At the r2SCAN meta-GGA level, an O atom (bonded to 1 In, 1 Ga and 1 Zn; 3.04 Å from the defect) at interstitial H (charge -1; as a hydroxyl; nearest metals Zn at 2.5 Å, In at 2.5 Å, In at 2.7 Å, Zn at 2.7 Å and Zn at 2.8 Å) in a-InGaZnO4 (cooling rate 270 K/ps) (remark: such values missed their lab check; a learned potential made the glass; the structure isn't a minimum in HSE06; it may ionize in a larger cell; metals trap two of the electrons, and in HSE06 such forms are almost never as stable as charge +1; includes a lasting rearrangement of the glass) shows a ¹⁷O QCC (C_Q) of 4.85 MHz and an EFG asymmetry parameter η of 0.47.